CCSD(T)//PBE0-D3(BJ) gives the gas-phase reaction Ni(MeCp)(allyl) → Ni(MeCp) + allyl (remark: not checked against measurements; a large T1 diagnostic; the program warned about an electronic state) a bond dissociation enthalpy at 298 K of 367.8 kJ/mol.

DD-RSH-CAM gives H_N in h-boron nitride in P6_3/mmc a transition level above valence band (+2/0) of 2.09 eV, a transition level below conduction band (+2/0) of 4.64 eV, a transition level above valence band (0/-1) of 5.80 eV and a transition level below conduction band (0/-1) of 0.93 eV.

ωB97M-V//ωB97X-D3(BJ) gives the SiH2Cl + SiH3Cl abstraction channel of the gas-phase SiH2Cl2 + SiH3 reaction a reaction enthalpy at 298 K of 6.9 kJ/mol, a Gibbs energy of reaction at 100 °C and 1 bar of 3.5 kJ/mol, a Gibbs energy of reaction at 200 °C and 1 bar of 2.6 kJ/mol, a Gibbs energy of reaction at 300 °C and 1 bar of 1.8 kJ/mol and a Gibbs energy of reaction at 400 °C and 1 bar of 1.0 kJ/mol.

LDA predicts that polar orthorhombic (Pca21) ZrO2 with La on 6.25% of the cation sites and W on 3.12% of the cation sites (σ = 0, Zr29La2WO64 SQS (one configuration), monodomain, direction 1 = longest axis, direction 3 = +P defined from the fluorite structure) (remark: not checked against measurements) has an elastic constant C11 of 364 GPa, an elastic constant C22 of 377 GPa, an elastic constant C33 of 350 GPa, an elastic constant C23 of 133 GPa, an elastic constant C13 of 122 GPa and an elastic constant C12 of 155 GPa.

transition-state theory on rev-vdW-DF2//r²SCAN+rVV10 predicts that the reaction O-[C4H12NSi]* + Ru(EtCp)2 → O-Ru(EtCp)* + [C4H12NSi]EtCp (Ru(EtCp)2 = bis(ethylcyclopentadienyl)ruthenium) at a full inhibitor layer of bis(dimethylamino)dimethylsilane (bound by SiMe2(NMe2)2 + H* → SiC4H12N* + C2H7N; 2.1 per nm²), less one molecule per cell, on non-crystalline SiO2 with 4.1 surface OH groups per square nanometer (lateral cell area 1.45 nm², under 10 Pa of gas) (remark: not checked against measurements; a higher saddle may lie on the way; an unconfirmed saddle; one patch of a glass that a learned potential made; the reference layer relaxed to a lower form; the slab has a lower form; with estimated vibrations) has a log10 of the rate constant of the reaction from the adsorbed state in s⁻¹ (250 °C) of -26.7.

PBEsol gives anatase TiO2 with 1 Zr for Ti in 8 formula units ((001) film at +2% biaxial strain, space group P2, the ideal anatase cell's axes a ≤ b) (remark: the same calculation in r2SCAN+rVV10 missed its lab check; the cell is polar, so this may be a frozen ferroelectric's response; r2SCAN+rVV10 missed a lab check of how strain shifts anatase's soft mode) a soft-mode frequency along a of 211 cm-1, a soft-mode frequency along b of 211 cm-1, a soft-mode frequency along c of 123 cm-1, a soft-mode share of the ionic permittivity along a of 0.14, a soft-mode share of the ionic permittivity along b of 0.14 and a soft-mode share of the ionic permittivity along c of 0.17.

harmonic transition-state theory on r²SCAN+rVV10//rev-vdW-DF2 predicts that the reaction AlFI* → AlI* + F* on Al/Rh-terminated RhAl(110) (remark: the same calculation in rev-vdW-DF2 missed its lab check on barriers; a pose with a barely broken bond is lower) has a log10 of the forward rate constant in s⁻¹ (200 °C) of 0.8, a log10 of the forward rate constant in s⁻¹ (300 °C) of 2.9 and a log10 of the forward rate constant in s⁻¹ (400 °C) of 4.3.

RPBE on PBEsol geometries gives Sc substituting for Ru at the basal ⟨a⟩ edge dislocation in elemental ruthenium in P6_3/mmc (1/3⟨11-20⟩(0001) slip system, line direction ξ = ⟨1-100⟩, 1 defect per 9.3 Å of line length) (remark: the same calculation in r2SCAN missed its lab check in other metals) a binding energy to the dislocation (positive if they attract) of 1.94 eV.

DD-PBE0 on HSE06 geometries gives the V_O–H_i center in hafnon (hafnium(IV) silicate) (charge 0, spin 1/2, about Cs symmetry, nucleus: Si with 4 O at 1.62 to 1.63 Å, 3.6 Å from the atom with the most spin) (remark: this charge is never the stable one) a net spin on the atom (in its Voronoi cell) of 0.010 electrons.

B2GP-PLYP-D3(BJ)//ωB97X-D3(BJ) gives the gas-phase dissociative ionization e⁻ + PdMe → Pd⁺ + CH3 + 2 e⁻ (remark: not checked against measurements) a thermochemical threshold energy at 0 K of 10.11 eV.

r²SCAN+rVV10 predicts that ZrCp(NMe2)3 adsorbed on β-Si3N4(0001) with 6.0 OH and 6.0 NH per nm² (coverage 0.67 per nm², reacted: ZrC11H24N3 (with H from the surface, on O)) (remark: not checked against measurements; the surface is metastable, as it has a lower form; other products may be lower) has a reactive adsorption energy from the gas (negative if exothermic) of -1.59 eV.

r2SCAN gives V_O in rhombohedral lanthanum aluminium oxide in R-3c (charge 0, atom: O with 2 Al at 1.90 to 1.92 Å and 4 La at 2.55 to 2.80 Å, 2.7 Å from the defect) (remark: the vacancy's electrons may be shared out unevenly) a Bader charge of O (ground state) of -1.57 e and a change in the Bader charge of O (from the perfect crystal) of -0.02 e.

DD-RSH-CAM predicts that S_O in wurtzite beryllium monoxide in P6_3mc has a distance from the S atom to its nearest neighbour, Be (charge -2) of 1.92 Å and a displacement of the S atom from the lattice site (charge -2) of 0.11 Å.

HSE06 on r²SCAN+rVV10 geometries gives the nonpolar orthorhombic Pbcn polymorph of HfO2 at an Ti cation fraction of 6.25% (epitaxially strained to the (001) plane of the polar phase at -2% biaxial strain, in its own lowest-energy orientation, single Hf30Ti2O64 SQS) (remark: not checked against measurements) an energy relative to the polar Pca21 film of -69.9 meV per formula unit.

rev-vdW-DF2 gives dissociation of adsorbed Al(CH3)Br into Al(CH3)* and Br* on Al-terminated Al3Ti(110) a Al-Br distance in the transition state (breaking bond) of 3.22 Å, a magnitude of the transition state's imaginary frequency (rigid slab) of 39 cm-1, a net Bader charge on the adsorbate in the transition state of -0.73 e and a zero-point correction to the forward barrier of -0.01 eV.

RPBE on r²SCAN geometries predicts that Au at an Ta site in a-Cu50Ta50 (arithmetic mean over sites) (remark: not checked against measurements; a learned potential made the glass; only 2 sites gave a value) has a substitution energy (against bulk Au and bulk Ta) of 0.05 eV.